First-principles data

Crystal & Space group & Theory & D$_{calc}$ [g/cm^3] & ΔE vs. competing phases [meV atom⁻¹] & E$_{coh}$ per atom [eV/atom] \\
\hline
orthorhombic Y$_{4}$BiO$_{4}$Br & Imma & r2SCAN & 6.08 & -10 & 6.29 \\